PBEsol run on body-centered tetragonal indium, (001) surface plane, 11.2 Å thick layer finished: E_surf = 0.50 J m⁻² [experiment: In (I4/mmm): mean surface energy = 0.63 J/m² (generally measured just below melting point)]
PBEsol run on PtTe (R-3m, rhombohedral), (11-20) surface plane, 4.0 Å thick layer finished: E_surf = 1.00 J m⁻²
PBE run on silica (SiO2) (I4_1/amd, tetragonal), (100) surface plane, 3.5 Å thick layer finished: E_surf = 0.76 J m⁻² [experiment: SiO2 (phase not stated): mean surface energy = 0.287 J/m²]
EAM (force field) run on silver (Ag), (110) surface plane, 17.6 Å thick layer finished: E_surf = 1.02 J m⁻² [experiment: Ag (Fm-3m): mean surface energy = 1.1 J/m²]
PET-OMat-S (machine-learned potential) run on ordered Hf0.5Zr0.5C (P4/mmm, tetragonal), (110) surface plane, 4.6 Å thick layer finished: E_surf = 1.69 J m⁻²
PBEsol+D3(BJ) run on CdZnSSe (P3m1, trigonal), (11-20) surface plane, 4.1 Å thick layer (remark: doubtful: it includes the strain energy of another functional's geometry) finished: E_surf = 0.51 J m⁻²
EAM (force field) run on Ni (Fm-3m), (001) surface, 8.7 Å film finished: E_surf = 1.75 J m⁻² [experiment: Ni (fcc, Fm-3m): mean surface energy = 2.27 J/m² (value for 0 K)]
CHGNet 0.3.0 (machine-learned potential) run on Zr2N (P42/mnm), (100) surface, 10.7 Å film finished: E_surf = 1.22 J m⁻²
PBE run on CoCu2Ti (P4mm), (110) surface, 6.4 Å film (remark: doubtful: it includes the strain energy of another functional's geometry) finished: E_surf = 1.81 J m⁻²
PBE run on WMoIn2As2 (C2/m, monoclinic), (100) surface plane, 14.0 Å thick layer (remark: doubtful: it includes the strain energy of another functional's geometry) finished: E_surf = 0.24 J m⁻²
PET-OMat-S (machine-learned potential) run on NiMoP2 (P6_3/mmc, hexagonal), (10-10) surface plane, 14.5 Å thick layer finished: E_surf = 1.45 J m⁻²
PBEsol run on orthorhombic lanthanum scandate (Pnma, orthorhombic), (001) surface plane, 8.5 Å thick layer finished: E_surf = 1.22 J m⁻²
PBE run on LiFeAs (P4/nmm), (100) surface, 7.6 Å film finished: E_surf = 1.11 J m⁻²
PBE run on SrPtIn2 (Cmcm, orthorhombic), (001) surface plane, 8.0 Å thick layer finished: E_surf = 0.81 J m⁻²
PBE run on GeSiCSn (P3m1, trigonal), (11-20) surface plane, 5.6 Å thick layer finished: E_surf = 0.93 J m⁻²
PBE run on B2NP (R3m, rhombohedral), (11-20) surface plane, 4.3 Å thick layer (remark: doubtful: it includes the strain energy of another functional's geometry) finished: E_surf = 0.93 J m⁻²